## Ti in fcc Cu at the Σ = 11 symmetric tilt boundary, GB plane (113), rotation axis [1-10], one impurity atom per 0.85 nm²
r2SCAN results
remark: not checked against measurements
segregation energy to the free surface, referenced to a substitutional solute in bulk Cu, most favourable site on either fracture surface (negative favours segregation): -0.21 eV